Computed values

Compound & Space group & Case & Method & Remark & Result \\
\hline
AuPt₅ & P4/mmm, No. 123 & (110) surface plane, thickness t = 9.9 Å & DFT (PBEsol) & - & specific surface energy 2.06 J/m2 \\
Al₆As₅P & C2, No. 5 & (100) surface plane, thickness t = 12.0 Å & HISS & - & ionisation energy 6.20 eV \\
ordered AlP₀.₈Sb₀.₂ & Cm, No. 8 & (010) surface plane, thickness t = 4.0 Å & hybrid DFT (HSE06) & - & average nearest-neighbor distance ⟨dNN⟩ 2.320 angstrom; slab thickness between the outermost nuclei 3.350 angstrom; closest atom–atom distance 2.283 angstrom \\
O₆Os₂Sr & P3̄1m, No. 162 & (101̄1) surface plane, thickness t = 3.4 Å & DFT (PBEsol) & - & ionisation energy 4.34 eV \\
4Hb-tantalum diselenide & - & Sc-for-Ta substitution (ScTa) (site 1 of 2), 1-in-16 replacement & r2SCAN+D3(BJ) & - & unit-cell edge length a 3.487 angstrom; unit-cell edge length c 25.11 angstrom; average bond length at the dopant site (6 nearest neighbors) 2.615 angstrom; atomic volume change ΔΩ/Ω0 0.777 % \\
Hf₂Zr₇ & P6̄2m, No. 189 & Nb-for-Zr substitution (NbZr) (11-fold site), 1-in-21 replacement & optPBE-vdW & - & mean density of states in a window of roughly ±0.4 eV centred on EF 1.218 states/eV per atom \\
BiI₂O₂Y & - & Se-for-I substitution (SeI) (next to 1 Bi, 4 I, 4 O and 4 Y) in a sheet, 1-in-8 replacement & DFT (PBEsol) & - & ΔE_sub 2.04 eV \\
Al₄CoCu & P3m1, No. 156 & neutral Cu on the Al site (CuAl) (next to 6 Al, 3 Co and 3 Cu), vs. pure elements, 24 atoms/cell & DFT (PBEsol) & - & defect formation energy 0.57 eV \\
Ca3Al2O6 & I4/mmm & Se substituting for O (next to 1 Al), 1 in 30 & DFT (LDA) & doubtful: it includes the strain energy of another functional's geometry & ΔE_sub 4.92 eV \\
Ba₂IrO₃ & Immm, No. 71 & (010) surface plane, thickness t = 8.0 Å & r2SCAN+D3(BJ) & - & specific surface energy 1.22 J/m2 \\
InSiTe₃ & P3̄1m, No. 162 & - & rVV10 & - & unit-cell edge length a 7.221 angstrom; unit-cell edge length c 7.158 angstrom \\
GeHfTi & I4/mmm, No. 139 & (001) surface plane, thickness t = 22.1 Å & DFT (PBEsol) & - & mean density of states in a window of roughly ±0.2 eV centred on EF 0.925 states/eV per atom \\
PdSr₃ & Cmcm, No. 63 & neutral interstitial O (Oᵢ), Pd-rich limit, 24-atom supercell & DFT (r2SCAN) & - & defect formation energy -4.97 eV \\
Mo₃NbTi₂ & C2, No. 5 & Hf-for-Mo substitution (HfMo) (next to 6 Mo, 4 Nb and 4 Ti), 1-in-12 replacement & BEEF-vdW & doubtful: it includes the strain energy of another functional's geometry & ΔE_sub 0.63 eV \\
La2CN3Cl & Cmmm & neutral Cl vacancy, 28-atom cell & DFT (r2SCAN) & - & total spin moment per cell 1 μB; max. atomic spin moment ms 0.026 μB \\
AsMgSbSi & I2₁2₁2₁, No. 24 & - & PET-OMAD-S (machine-learned potential) & - & isotropic shear modulus μ (Hill approximation) 21.10 GPa; E_Hill 55.61 GPa; Poisson's ratio νH in the Hill approximation 0.318; longitudinal acoustic velocity (polycrystalline average) 4.490 km s⁻¹; speed of sound (shear waves, polycrystal) 2.320 km s⁻¹; Debye temperature from elastic constants 259.8 K \\